With GGA-PBEsol, we obtain for CaYZn4 (Immm) a mean atomic volume of 20 Å³ per atom.

Calculations on As substituting for N (next to 1 Ge and 3 Si) in Ge2N8Si3Zr (Imm2) (on 1 of 16 sublattice sites) with SCAN+rVV10 (remark: doubtful: it includes the strain energy of another functional's geometry) yield a substitution energy of 4.0 eV.